brownmillerite AlMnCa2O5 by r2SCAN+U -> average Bader volume per Ca atom 11.6 Å^3, average Bader volume per Mn atom 7.6 Å^3, average Bader volume per Al atom 3.6 Å^3, average Bader volume per O atom 14.6 Å^3
Au8In3Sn (Cm) by r2SCAN -> average Bader volume per Au atom 22.5 Å^3, average Bader volume per In atom 19.6 Å^3, average Bader volume per Sn atom 20.5 Å^3
rhombohedral CrCuS2 (R3m, no. 160) by r2SCAN -> average Bader volume per Cu atom 13.5 Å^3, average Bader volume per Cr atom 9.6 Å^3, average Bader volume per S atom 21.1 Å^3
trigonal Ir2Co (P-3m1, no. 164) by r2SCAN -> average Bader volume per Co atom 10.2 Å^3, average Bader volume per Ir atom 14.8 Å^3